Computed values

Within HSE06, Li$_2$TcCl$_6$ (lithium technetium chloride) (P$\bar{3}$1m, #162) is found to have a theoretical band gap of 2.8 eV. When BiSeI (Pnma) is measured, the optical gap is 1.32 eV (light polarised E perpendicular to c). BiSeI (Pnma) was studied in vdW-DF3-opt2, where its theoretical band gap equals 1.4 eV. Rb2AgAuBr6 (C2/m) was studied in HSEsol, where its theoretical band gap equals 1.5 eV. AgMnF5 (P-1) was studied in r2SCAN+U, where its theoretical band gap equals 0.0 eV.